ZrTiSe4 in P2/m, W substituting for Ti, 1 in 4
functional: GAM
mean density of states in a window of roughly ±0.4 eV centred on E_F: 0.425 states/eV per atom

MgGa2Te4 in R-3m
functional: HSE06+D3(BJ)
formation energy: -0.54 eV/atom